1. RbScTe2 (R-3m): PET-OMat-S (machine-learned potential) elastic stiffness coefficient c44 18.54 GPa, ν_H 0.248, longitudinal wave speed c_L in a polycrystal 3.377 km/s, polycrystalline shear wave velocity 1.954 km/s, elastic Debye temperature θ_D 197.8 K
2. K₂Ca₂AsP (P4̄m2, No. 115): PET-OMat-S (machine-learned potential) elastic stiffness coefficient c44 5.88 GPa, ν_H 0.343, longitudinal wave speed c_L in a polycrystal 4.344 km/s, polycrystalline shear wave velocity 2.125 km/s, elastic Debye temperature θ_D 223.0 K